Q: What does PET-OMat-S (machine-learned potential) give for a neutral Si antisite on the Ni site (Si(Ni)) in Ni₂ScSi₂ (I4/mmm, no. 139) (pure-element reservoirs, 25-atom supercell)?
A: The formation energy is 1.17 eV.

Q: What does PBEsol give for a neutral interstitial Cu atom (Cuᵢ) in TlLuSe₂ (R3̄m, no. 166) (pure-element reservoirs, 28-atom supercell)?
A: The formation energy is 1.76 eV.

Q: What does LDA give for a neutral Re vacancy in hexagonal ReB2 (P63/mmc) (24-atom cell, Re-rich) (remark: doubtful: it includes the strain energy of another functional's geometry)?
A: The formation energy is 6.40 eV.

Task: estimate the BLYP result for a neutral interstitial Cu atom (Cuᵢ) in SnC (R3m, no. 160) (supercell of 32 atoms, under carbon-rich conditions) (remark: doubtful: it includes the strain energy of another functional's geometry).
Answer: formation energy 3.33 eV